Simulation summary

1. fluorinated monoclinic ZrO2(001), with 7.5 bridging F per nm², Cl atom (bonded to Zr of the surface) of reacted SiMe3Cl (split into C3H9Si (on O) and Cl (on Zr)), coverage 0.93 per nm²: PBEsol ΔSCF on r2SCAN+rVV10 geometries (remark: its lab check passed, but had no case like this; other products may be lower) Cl 2p3/2 binding energy (referenced to the vacuum level of the adsorbate-free surface, calibrated to one measured line) 203.49 eV
2. monoclinic hafnium oxide, complex formed by a lithium interstitial defect and strontium at the hafnium position ($\mathrm{Li_{i}}$–$\mathrm{Sr_{Hf}}$), charge 0, spin 1/2, about C1 symmetry, nucleus: O with 1 Li at 2.01 Å, 2 Hf at 2.02 to 2.10 Å, 1 O at 2.11 Å and 1 Sr at 2.46 Å, 2.11 Å from the atom with the most spin: DD-PBE0 on HSE06 geometries (remark: this charge is never the stable one) ¹⁷O A$_{iso}$ -55.7 MHz, axial component of the ¹⁷O hyperfine tensor, (A∥ − A$_{iso}$)/2 -71.2 MHz, nuclear quadrupole coupling constant of ¹⁷O -6.43 MHz, Voronoi atomic spin population ρ 0.429 electrons
3. Ga$_{2}$O$_{3}$ (amorphous), O atom (bonded to 3 Ga; 3.62 Å from the defect) at interstitial H (charge -1; as a hydroxyl; nearest metals Ga at 2.3 Å, Ga at 2.5 Å, Ga at 2.7 Å, Ga at 2.8 Å and Ga at 3.0 Å): LAK on r2SCAN geometries (remark: such values missed their lab check; a learned potential made the glass; metals trap two of the electrons; includes a lasting rearrangement of the glass) nuclear quadrupole coupling constant C_Q of ¹⁷O 5.56 MHz
4. SiH3CH3 adsorbed on Si-terminated NbSi2(10-12) precovered with 3.9 N(CH3)2 per nm², 1.53 nm² cell: optB88-vdW//rev-vdW-DF2 (remark: the same calculation in rev-vdW-DF2 missed its lab check on clean surfaces; an adsorbed state may be short-lived) E$_{ads}$ (negative if bound) -0.40 eV
5. 2×1-reconstructed Ge(100) slab with both atoms of every dimer singly H-terminated, surface Ge atom (bonded to H and 2 Ge, and to Mo of the adsorbate; 0.1 Å above the adsorbate-free surface's top heavy atom) beside reacted MoO2Cl2 (inserted into a surface Ge-Ge bond), at a coverage of 0.78/nm²: r2SCAN on r2SCAN+rVV10 geometries (remark: other products may be lower) ground-state partial charge on Ge from Bader analysis 0.30 e, Ge Bader charge (core-hole state, incl. hole charge) 0.03 e
6. hydroxylated wurtzite ZnO(10-10) slab with surface densities of 3.0 terminal OH, 3.0 bridging OH and 3.0 H$_{2}$O per nm², surface O atom (bonded to H and Zn, and to Hf of the adsorbate; donating an H bond to O; level with the adsorbate-free surface's top heavy atom) beside reacted Hf(NMe2)4 (turned into C8H25HfN4 (with H from the slab, on O)), at a coverage of 0.75/nm²: r2SCAN on r2SCAN+rVV10 geometries (remark: other products may be lower) ground-state partial charge on O from Bader analysis -1.36 e, O Bader charge (core-hole state, incl. hole charge) -0.83 e
7. SnF4(001), reaction Sn* + 4 F* + 2 SiBr4(g) → Sn vacancy + SnF2Br2(g) + 2 SiFBr3(g) at a top Sn atom (originally bonded to 6 F), 1.65 nm² cell: ωB97M-V//r2SCAN+rVV10 (remark: r2SCAN+rVV10 missed its lab check on which materials etch) energy of the overall reaction per atom removed 2.02 eV
8. (0001) surface of β-Si$_{3}$N$_{4}$ bearing 6.0 NH$_{2}$ and 6.0 NH per square nanometer, band of the N-H stretch of hydrogen-bonded NH bonded to two Si (the lower in wavenumber of 2 such; one mode per cell) at the reacting site after the step N-H* + SiHCl3 → N-SiHCl2* + HCl, cell area 1.5 nm²: DFT-PBEsol (remark: not checked against measurements; the product may have lower forms; rough, from few k-points) integrated IR absorption intensity per cell, summed over both in-plane polarisations 1800 km/mol
9. Cu_Si in Ti$_{5}$Si$_{3}$(0001) (top surface layer, Si/Ti-terminated): rev-vdW-DF2 (remark: this method missed its lab check on pure metals) E$_{f}$(Cu_Si) with respect to solid Cu and Si 1.91 eV, segregation energy relative to the equivalent site 5.1 Å below the surface (negative if this site is favored) -0.21 eV
10. bare Ir(111), band of the symmetric Ir-O stretch of OH bonded to two Ir (one mode per cell) at the reacting site after the step H2O → OH* + H* (H2O dissociates at a bond to H), 1.0 nm² cell: r2SCAN+rVV10 (remark: not checked against measurements; the product may have lower forms) infrared intensity I$_{⊥}$ (per cell, field perpendicular to the surface plane) 4.8 km/mol
11. α-quartz SiO2(0001) with 9.7 geminal silanols per nm², after 9.7 exchanges per nm² of OH for F, one impact of a neutral 50 eV Ar atom, incident along the normal, aimed at a point 0.1 Å from the highest Si atom, on a line that passes 0.91 Å from F 1.3 Å above the top and 0.10 Å from Si at the top, slab at 0 K: r2SCAN+rVV10 on r2SCAN geometries (remark: not checked against measurements; one trajectory, not a mean) residual energy change ΔE (relaxed slab and departed species at rest minus unperturbed slab and free projectile) 7.87 eV
12. amorphous In-Zn oxide (In:Zn = 2:1), Zn atom (neighbours O at 1.99, 2.00 and 2.02 Å; H at 1.67 Å; nearest metal Zn at 3.02 Å; 1.67 Å from the defect) at interstitial H (charge -1; as H on metal; nearest metals Zn at 1.7 Å, In at 2.0 Å, Zn at 2.5 Å, In at 3.1 Å and In at 3.3 Å): HSE06 ΔSCF on r2SCAN geometries (remark: not checked against measurements; a learned potential made the glass; usually not the lowest form at this charge; includes a lasting rearrangement of the glass; without the cell's charged background, about 0.2 eV higher per unit of positive charge) ΔBE(Zn 2p) relative to the Zn mean in the defect-free film -0.02 eV
13. cadmium telluride (CdTe) [F-43m, no. 216], uniaxial strain ε$_{zz}$, z ⊥ (110), ε$_{xx}$ = ε$_{yy}$ = ε$_{xy}$ = 0: DFT-PBEsol (remark: not checked against measurements; in r2SCAN an instability sets in before the peak) theoretical strength in uniaxial strain, taken at the first true-stress peak 7.17 GPa, engineering tensile strain at peak stress 21 %
14. gas-phase ligand exchange Co(acac)2 + AlH(CH3)2 → CoH(acac) + Al(acac)(CH3)2, acac: acetylacetonate: PW6B95-D3(BJ)//ωB97X-D3(BJ) (remark: not checked against measurements) transition-state enthalpy (298 K, quartet, step 2 of 2) relative to infinitely separated reactants -105.0 kJ mol⁻¹
15. normal As–As bond in the vicinity of the In$_{0.5}$Ga$_{0.5}$As(001)/Al$_{2}$O$_{3}$ interface (In$_{0.5}$Ga$_{0.5}$As with As termination), 1.2 Å into the In0.5Ga0.5As from interface 1, the upper As-terminated (001) face of In0.5Ga0.5As against Al2O3, total charge 0, reaction: among the atoms of As-As + NH3, a step that breaks As-Al, O-Al and N-H and forms As-H: HSE06 + transition-state theory with a kT/h prefactor (remark: one path at one site in one model; a more direct path may be much lower; the products have a lower arrangement; not checked against measurements) log10 of the ZPE-corrected reverse rate constant in s⁻¹ at 125 °C 1.5, log10 of the ZPE-corrected reverse rate constant in s⁻¹ at 400 °C 6.4
16. the aqueous cleavage of the Y-O bond of Y(OH)F(H2O)-OY(OH)2(H2O) (a cluster model of Y2O3) by HCl, 3 further explicit waters, etchant at 1 mol/L, its parts already together, a path on which the metal first binds the new group: LC-ωPBE-D3(BJ)/SMD//B3LYP-D4 (remark: this method missed its lab check; the change with temperature is unreliable; the metal has fewer neighbors than in many solids, so may react far more easily than its film; the metal may hold too few waters; ωB97M-V's barriers on metals are below measured ones; forms with a further bridge, which can be much lower, were left out) log10 of the pseudo-first-order Eyring rate constant per bond in s⁻¹ at 80 °C and 1 mol/L preassociated etchant 5.9
17. product complex of the gas-phase silylation Rh(EtCp)(cod) + SiH4 → Rh(SiH3)(cod) + EtCpH, singlet; EtCpH: 1-ethylcyclopentadiene, cod: 1,5-cyclooctadiene: ωB97X-D3(BJ) entropy minus the summed entropies of the isolated reactants, all at 1 bar and 298 K -168.0 J/(mol K), carbon–silicon interatomic distance for the additional bond joining the reactants 3.07 Å, Mayer bond index of the additional C–Si bond joining the two reactants 0.13, Hirshfeld partial charge summed over the first reactant's atoms 0.18 e
18. a parallel bilayer of MgI2 in AbC BcA stacking, sites lettered from the bottom, anions in capitals: rev-vdW-DF2 with spin-orbit coupling (remark: not checked against measurements) energy of the valence band top at the Gamma point measured from the vacuum level above -6.163 eV, proportion of the valence-band-edge state localised in layer 1 from the bottom 50 %, proportion of the valence-band-edge state localised in layer 2 from the bottom 50 %, E$_{CBM}$ at M w.r.t. the vacuum above the top surface -3.108 eV, layer-resolved CBM weight (layer 1, numbered bottom to top) 50 %, layer-resolved CBM weight (layer 2, numbered bottom to top) 50 %
19. cleavage of Al(C$_{2}$H$_{5}$)$_{3}$Br* into Al(C$_{2}$H$_{5}$)$_{3}$* + Br* on a D0₂₃ ZrAl$_{3}$(110) slab terminated by Al: optB88-vdW//rev-vdW-DF2 (remark: this method puts whole depositions too far uphill) ΔE$_{rxn}$ (species adsorbed separately) -0.42 eV
20. Si(001)/SiO$_{2}$/HfO$_{2}$ stack, added O atom (bonded to 2 Si at 1.62 Å with an angle of 124°; 1.1 Å into the amorphous SiO2 from the Si/SiO2 interface at the channel's upper face) at interstitial O (charge 0; 1.1 Å into the amorphous SiO2 from the Si/SiO2 interface at the channel's upper face) in a stack: DFT-HSE06 (remark: one small model of the interface; atoms move off their sites) IAO atomic charge of oxygen in the electronic ground state -0.92 e
21. amorphous In-Ga-Zn oxide (In:Ga:Zn = 4:1:1), In atom (bonded to 6 O; 2.82 Å from the defect) at interstitial H (charge +1; as a hydroxyl; nearest metals Zn at 2.4 Å, Ga at 2.5 Å, In at 2.6 Å, In at 2.8 Å and In at 2.9 Å): DFT-r2SCAN (remark: such values missed their lab check, which had only other elements; a learned potential made the glass; the sign means little, as η is near 1) ¹¹⁵In quadrupolar coupling constant C_Q 144 MHz, asymmetry parameter η of the electric field gradient tensor 1
22. N_O-H complex near the a-SiO$_{2}$/a-InGaZnO$_{4}$ interface, a-InGaZnO$_{4}$ side of interface 1, d = 3.0 Å: DFT-r2SCAN (remark: one site in one model; a metastable level in HSE06; the glass itself may hold the carrier; the passivant doesn't stay bonded at the defect; includes a wider rearrangement of the stack; the same calculation in HSE06 missed its lab check) E$_{t}$ − E$_{v}$ (+2/+1), a-InGaZnO$_{4}$ 0.88 eV
23. 2H-aluminum nitride, beryllium at the aluminum position ($\mathrm{Be_{Al}}$), charge 0, spin 1/2, about C3v symmetry, nucleus: N with 1 Be at 1.72 Å and 3 Al at 1.89 to 1.91 Å, 3.23 Å from the atom with the most spin, mean of 3 alike: DFT-HSE06 ¹⁴N Fermi contact hyperfine constant 2.21 MHz, dipolar hyperfine coupling T of ¹⁴N (A∥ = A$_{iso}$ + 2T) 1.45 MHz, quadrupolar coupling constant C$_{Q}$ for nitrogen-14 -0.39 MHz, η$_{Q}$ 0.88, Voronoi atomic spin population ρ 0.025 electrons, l = 0 projected spin population in the atom's PAW sphere 0.001 electrons
24. bixbyite indium oxide, boron at the indium position ($\mathrm{B_{In}}$), In site symmetry C2, defect charge +2, B off-site, excl. free-carrier scattering, N$_{def}$ = 1e20 cm^-3: r2SCAN + T-matrix and Boltzmann transport (remark: this method missed its lab check on dopants that give free carriers; the defect's scattering is probably a little low) phonon thermal conductivity at 300 K with defect-induced force-constant changes but no mass difference 9.41 W m-1 K-1
25. unsupported (001) nanosheet comprising 6 cationic layers of m-ZrO$_{2}$ (P21/c), 2x1 cell, bare film, Al-doped at 2 Zr sites with 1 O vacancy, cell area 54 Å², dopants in the 2nd cation layer: r2SCAN+rVV10 (remark: not checked against measurements) energy to dissolve Al from α-alumina, with the displaced host cations forming monoclinic ZrO$_{2}$ 0.802 eV per Al, vacuum-level step change ΔΔE_vac (doped minus undoped, dopant side minus opposite side) 0.49 eV
26. NH$_{2}$O⁻-induced Si–Si cleavage of SiH(SiH$_{3}$)(OH)-SiH$_{3}$ in water (cluster model for Si), 3 additional explicit H₂O, etchant at 1 mol L⁻¹, associative reaction path: ωB97M-V/C-PCM//B3LYP-D4 (remark: this method missed its lab check) free energy of the product complex with respect to the isolated reactants at 25 °C -110.8 kJ mol⁻¹
27. Nd-doped polar orthorhombic HfO$_{2}$ (Pca2₁) with Nd on 6.25% of cation sites and charge-compensating vacancies on 1.56% of O sites, (111) layer under equibiaxial strain of 0%, one Hf$_{30}$Nd$_{2}$O$_{63}$ special quasi-random cell, domain-wall-free switching through Pbcm with oxygen displaced across the cation layers: r2SCAN+rVV10 (remark: this method missed its lab check; real films switch at far lower fields) homogeneous-switching coercive field from the path's steepest slope, forward 18.7 MV/cm, intrinsic switching field from the maximum slope of the energy path, backward 17.7 MV/cm
28. Al–O bond cleavage in Al(OH)$_{2}$(H$_{2}$O)-OAl(OH)$_{2}$(H$_{2}$O) (a cluster model of Al$_{2}$O$_{3}$) by H$_{2}$PO$_{4}$⁻ in aqueous solution, extra explicit waters: 3, etchant: 1 M, path: new group binds to the metal first: LC-ωPBE-D3(BJ)/SMD//B3LYP-D4 (remark: this method missed its lab check; includes the metal's uptake of water; the metal may hold too few waters; forms with a further bridge, which can be much lower, were left out) Gibbs free energy of the reactant complex relative to the separated reactants at 25 °C -28.5 kJ mol⁻¹, activation free energy ΔG‡ from the isolated reactants to TS1 at 25 °C (H transfer with formation of the Al-O bond) -9.6 kJ mol⁻¹, Gibbs free energy of the intermediate (bond intact, new non-water ligand on the metal) relative to the separated reactants at 25 °C -56.3 kJ mol⁻¹, ΔG$_{TS2}$ relative to the free reactants (Al-O breaking, T = 25 °C) -24.2 kJ mol⁻¹, free energy of the product complex with respect to the isolated reactants at 25 °C -45.1 kJ mol⁻¹
29. reaction RuF* → Ru* + F* on Ru/Si-terminated CsCl-type RuSi(110) precovered with 14.4 Ru per nm², surface cell area 0.97 nm²: harmonic transition-state theory on optB88-vdW//rev-vdW-DF2 (remark: the same calculation in rev-vdW-DF2 missed its lab check on clean surfaces' barriers; the surface itself rearranges; the program warned about an electronic state) log10 of the forward rate constant in s⁻¹ at 200 °C 5.2, log10 of the forward rate constant in s⁻¹ at 300 °C 6.5, log10 of the forward rate constant in s⁻¹ at 400 °C 7.4, lg(k$_{rev}$/s⁻¹) at 300 °C, site-normalised, unit coverages 6.2
30. amorphous Si$_{2}$N$_{2}$O with surface concentrations [NH$_{2}$] = 1.7 nm⁻², [OH] = 3.4 nm⁻² and [NH] = 3.4 nm⁻², etch step (*NH)(*O)SiF2 + HF(g) → (*NH)SiF3 + *OH (HF breaking the Si-O back bond; once the site has reacted with 1 HF), at the Si initially bonded to F at 1.58 and 1.60 Å, O at 1.62 Å and N at 1.68 Å, breaking its 1.62 Å bond, 1.18 nm² cell: transition-state theory on HSE06-D3(BJ)//r2SCAN+rVV10 (remark: r2SCAN+rVV10 missed its lab check on barriers; a higher saddle may lie on the way; its edge-sharing tetrahedra may be unusually reactive; one patch of a glass that a learned potential made; one site of one small amorphous model; the surface is metastable, as it has a lower form) log10 reaction rate (s⁻¹ per free site, from gas, 1 Torr, 250 °C) -8.0, log10 reaction rate (s⁻¹ per free site, from gas, 1 Torr, 600 °C) -4.0, base-10 logarithm of the first-order rate constant in s⁻¹ for reaction of the adsorbed reactant at 25 °C -20.8, base-10 logarithm of the first-order rate constant in s⁻¹ for reaction of the adsorbed reactant at 250 °C -6.6, base-10 logarithm of the first-order rate constant in s⁻¹ for reaction of the adsorbed reactant at 600 °C 1.0
31. ordered Hf$_{0.5}$Zr$_{0.5}$O$_{2}$ [Pc, no. 7], complex formed by scandium at the hafnium position and lanthanum at the hafnium position ($\mathrm{Sc_{Hf}}$–$\mathrm{La_{Hf}}$), polar orthorhombic phase, Hf and Zr in alternate (001) planes, charge -1, spin 1/2, about C1 symmetry, nucleus: Zr with 7 O at 2.03 to 2.30 Å, 3.96 Å from the atom with the most spin: DFT-HSE06 (remark: this charge is never the stable one; the isotropic part is numerically unsure by about 3 MHz; the isotropic part lacks core polarization) isotropic component of the ⁹¹Zr hyperfine tensor -19.3 MHz
32. substitutional defect F_Te in an unsupported GaTe sheet one monolayer thick: r2SCAN+rVV10 (remark: not checked against measurements) E^f[D^0] with F$_{2}$ gas and solid Te as reservoirs -1.38 eV